formula; space group; method; computed smallest direct band-gap energy Eg,dir [eV]; computed band gap with SOC [eV]; crystal density [g/cm^3]; energy relative to competing phases [meV/atom]
CdCu2SiSeS3; Cm, no. 8; HSE06; 2.10; 2.08; 4.55; 7